DFT results

Nb2Cu [I4/mcm]
functional: r²SCAN
density: 8.624 g/cm³
mean distance to the nearest neighbour: 2.588 Å
lattice constant a: 6.302 Å
lattice constant c: 4.836 Å
mean distance from the Cu site to its 10 nearest neighbours: 2.622 Å

intermetallic Ag2In5 [C2/m, no. 12]
functional: HISS+SOC
calculated band gap: 0.00 eV

PbSn2HgSe4 (lead tin mercury selenide) [Imma, no. 74], Imma chemical order, 62% hetero-pairs
functional: HSE06
remark: doubtful: it includes the strain energy of another functional's geometry
energy of formation: -0.36 eV per atom

Pb2ZrTiO6 (PZT 50/50) [Pmm2, no. 25], +0.75% biaxial strain parallel to (001)
functional: r2SCAN+rVV10
remark: doubtful
mean electron mass: 1.12 electron masses

intermetallic TiMn2Ga [Fm-3m, no. 225], in the TiRu2Ga lattice
functional: LDA (VWN)
remark: doubtful
net moment: 0.74 μB per atom

Ga1 Sb2 Se1 [C2/m, no. 12], relaxed from C2/m
functional: PBEsol
lattice constant a: 16.65 Å
lattice constant b: 4.002 Å
lattice constant c: 7.242 Å
density: 5.404 g/cm³
mean distance to the nearest neighbour: 2.621 Å
β of the conventional cell: 92.79 °

intermetallic FeCo4In5 [P4/mmm, no. 123]
functional: PBEsol+DMFT
largest lasting moment of a d shell in the paramagnet: 2.124 μB
largest instantaneous moment of a d shell: 2.458 μB

CuSnSb2 [I-42d], at 4.5 GPa
functional: PBEsol
density of states within about 0.2 eV of the Fermi level: 0.470 states/eV per atom

In2AlN3 [P3m1], +1% uniaxial strain along [0001]
functional: r²SCAN
volume: 13.9 Å³ per atom

C3H12AlN [R3m, no. 160], +3.6% biaxial (11-20) strain at constant perpendicular cell length
functional: v2-sregTM
remark: doubtful
hole mass (harmonic mean over directions): 3.858 m_e

Rb3 Sb1 Se1 Te3 [R3m, no. 160]
functional: PET-OMat-S (machine-learned potential)
shear modulus (Hill average): 4.59 GPa
Young's modulus (Hill average): 11.85 GPa
elastic constant C11: 16.19 GPa
elastic constant C12: 7.16 GPa
elastic constant C13: 4.34 GPa
elastic constant C33: 20.83 GPa

HgSnSe [P21/m], on the lattice of HgGeSe
functional: PBEsol
reflectance at 589 nm: 61.58 %
refractive index at 589 nm: 3.941
extinction coefficient at 589 nm: 4.076
refractive index at 193 nm: 1.052
extinction coefficient at 193 nm: 1.867